Compound	Space group	Theory	Calculated band gap [eV]
Pb4FeSb3O13	R3m	r2SCAN+U	1.7
C12H20N14Ni	P-1	HSE06 hybrid DFT	3.3
C15H17NO4	P-1	r2SCAN+rVV10	3.1
Na₆O(SO₄)₂	Fm3̄m, cubic	GW (G0W0 from r2SCAN)	6.4
Na₂PuAlH₈	P2/m, monoclinic	HSE06 hybrid DFT	1.5
LaPd₈In₂	C2/m, monoclinic	r2SCAN meta-GGA	0.0
La₅PS₄	I4/mmm, tetragonal	HSE06 hybrid DFT	0.0
Pd₄BiSb	C2/m, monoclinic	HSE06 hybrid DFT	0.0